Q: What does r²SCAN+rVV10 give for C13H10BrNO2 (space group P-1)?
A: The average Bader volume of C is 9.0 Å^3, the average Bader volume of H is 6.3 Å^3, the average Bader volume of O is 16.1 Å^3, the average Bader volume of N is 22.9 Å^3 and the average Bader volume of Br is 34.5 Å^3.